Calculated properties

When Ru in place of Si at the Σ9 (CSL) (221)[1-10] symmetric tilt GB of fluorite CoSi2 (most stable site, one solute atom per 1.27 nm²) is calculated with r2SCAN, the r_min(Ru–Si) measured from the solute is 2.36 Å, the r_min(Ru–Co) measured from the solute is 2.64 Å, the Bader charge of solute Ru is -0.48 e and the atomic volume of the Ru solute (Voronoi) is 12.3 Å3.